Calculated properties

[AM05] AgPt3Au4Al8 (P1) (remark: doubtful: it includes the strain energy of another functional's geometry): energy of mixing from AgAuAl2 and PtAuAl2 in the P-1 structure = -2.380 meV/atom
[TM] half-Heusler HfRuSb, (110)-oriented surface, film thickness 8.8 Å: work function = 4.04 eV
[DFT-PBEsol] tetragonal LaNiGe (P4/nmm, #129), (100)-oriented surface, film thickness 10.5 Å: surface energy = 1.14 J/m2
[DFT-r2SCAN] rhombohedral Zn₇S₃Se₄ (R3m, #160), Cl substituting for Se (ClSe) (site 2 of 4), on 1 of 12 sublattice sites: lattice constant a = 3.936 Å, lattice constant c = 67.49 Å, mean distance from the doped site to its 4 nearest neighbours = 2.560 Å, change in volume per atom = 1.012 %